DFT results

When La on Sr's site in SrAl2S4 in Fddd (site 8a at 0.12 0.12 0.12, in the growth that favours it most) is calculated with r2SCAN with HSE06 band edges (remark: further charges may be stable), the energy of formation for net charge +1 with the electron chemical potential at the VBM is -2.85 eV.
We ran r2SCAN+rVV10 with HSE06 band edges on Se_Sn in Al₄SnSe₇ in Pc, No. 7 (under the most favorable growth conditions for the defect) and found that its defect formation energy E^f for a mid-gap Fermi level is 1.57 eV.